DFT results

Task: estimate the DFT (PBEsol) result for neutral antisite Al on the Li sublattice (next to 4 Al and 4 Li) in Li2AgAl (#216) (relative to the pure elements, supercell of 32 atoms).
Answer: formation energy 0.05 eV